Computed values

With HSE06 hybrid DFT, we obtain for the magnesium–vacancy complex (Mg_Zn–V_Zn) in wurtzite ZnO (P63mc) (charge +1, spin 3/2, about Cs symmetry, nucleus: Zn with 4 O at 1.94 to 2.00 Å, 2.0 Å from the atom with the most spin, mean of 2 alike, the lower in isotropic coupling's size of 2 such) (remark: the isotropic part lacks core polarization) a principal ⁶⁷Zn hyperfine value (smallest in size) of -5.44 MHz, a principal ⁶⁷Zn hyperfine value (middle in size) of -5.93 MHz and a principal ⁶⁷Zn hyperfine value (largest in size) of -7.51 MHz. Calculations on an In atom (bonded to 6 O; 3.66 Å from the defect) at interstitial H (charge -1; as H on metal; nearest metals In at 1.8 Å, In at 2.1 Å, Zn at 2.3 Å, In at 3.2 Å and In at 3.3 Å) in amorphous In-Ga-Zn-O (In:Ga:Zn = 5:1:3) with r2SCAN meta-GGA (remark: not checked against measurements; a learned potential made the glass; usually not the lowest form at this charge; includes a lasting rearrangement of the glass; without the cell's charged background, about 0.2 eV higher per unit of positive charge; with the core hole its sign may differ) yield an initial-state In 1s binding-energy shift (relative to its element's mean in the defect-free film) of -0.16 eV and an initial-state In 1s binding-energy shift (relative to the same atom without the defect) of 0.03 eV. Calculations on an O atom (bonded to 2 Ga and 1 Zn; 2.63 Å from the defect) at interstitial H (charge -1; as H on metal; nearest metals Zn at 1.6 Å, Zn at 1.7 Å, Zn at 3.0 Å, Ga at 3.1 Å and Zn at 3.2 Å) in InGaZnO4 (amorphous) with HSE06 on r2SCAN geometries (remark: such values missed their lab check; a learned potential made the glass; usually not the lowest form at this charge) yield a quadrupole coupling C_Q of ¹⁷O of 5.83 MHz. Calculations on Ta(OEt)5 adsorbed on bare Cu(111) (0.67 intact molecules per nm²) with r2SCAN+rVV10 yield a net Bader charge on the adsorbate of -0.17 e and a work function change on adsorption of -1.33 eV.